Computed values

CuCo9Cs5As10 [P-1] / DFT (r2SCAN) / theoretical density: 5.97 g/cc / E_compound − E_competing phases: 14 meV/atom / cohesive energy Ec: 3.50 eV/atom / density of states at the Fermi energy: 0.44 per eV per atom
Ir3Co2Fe3 [R-3m], (31-42) face / DFT (r2SCAN) / surface energy γ: 2.6 J/m^2
Lu4HfMo3O14 [R-3] / r2SCAN+U / theoretical density: 8.60 g/cc / E_compound − E_competing phases: 28 meV/atom
NbZrAcO6 [P-31c], gap: HSE06, wavelength: 589, thickness: 500 / r2SCAN with independent particles and HSE06's gap / difference in optical absorption threshold between polarizations: 0.14 eV / α(589 nm): 0.00 per μm / theoretical maximum solar cell efficiency for a film 500 nm thick: 0.0 % / high-frequency dielectric constant ε∞ in the independent-particle approximation: 4.02 / Abbe number (νd): 35.5